Calculated properties

* Si(100)-2×1 with the dangling bond of every dimer atom saturated by one H, etch step (*O)(*Si)(*SiH)SiH + HCl(g) → (*O)(*SiH)SiHCl + *SiH (HCl breaking the Si-Si back bond; O inserted in one of its back bonds), periodic slab with a lateral area of 1.18 nm²: RPBE//r²SCAN+rVV10 (remark: not checked against measurements) adsorption energy ΔE_ads of the unreacted species (more negative = more strongly bound) 0.20 eV, E(product) − E(separated reactants) -0.42 eV
* α-cristobalite SiO2(101) with 4.9 single silanols per nm², reaction O-VOCl2* + H2O → O-VOCl(OH)* + HCl (co-reactant's ligand exchange; following O-H* + VOCl3 → O-VOCl2* + HCl; the grafted V is bonded to one O of the surface), 1.63 nm² cell: RPBE//r²SCAN+rVV10 (remark: not checked against measurements) E_ads of the unreacted molecule (negative = bound) -0.34 eV, overall reaction energy, from separated reactants to separated products 0.31 eV, best-site reaction energy including product desorption, from separated reactants to separated products (best of the sites found) 0.11 eV, energy of the adsorbed products relative to the separated reactants, before desorption 0.23 eV, desorption energy E_des (gaseous product) 0.08 eV